## TaRuCoNi (Pmmm)
SOGGA results
wavenumber of the lowest-lying optical phonon at the Brillouin zone centre (negative if imaginary): 149.4 1/cm